Computed values

1. HfNbMo [Amm2, #38]: r²SCAN interband imaginary permittivity ε″ at 0.5 eV 79, interband imaginary permittivity ε″ at 0.75 eV 58, interband imaginary permittivity ε″ at 1 eV 53, interband imaginary permittivity ε″ at 1.25 eV 45, interband imaginary permittivity ε″ at 1.5 eV 42, interband imaginary permittivity ε″ at 2 eV 33